DFT results

| formula | case | functional | remark | quadrupole coupling C_Q of ⁷¹Ga [MHz] |
|---|---|---|---|---|
| low-density amorphous structure of InGaZnO4 at 5.24 grams per cubic centimetre | Ga atom (bonded to 4 O at 1.84 to 1.92 Å), sample 6, generated by quenching, no defect introduced | HSE06 on r2SCAN geometries | such values missed their lab check; a learned potential made the glass | 16.1 |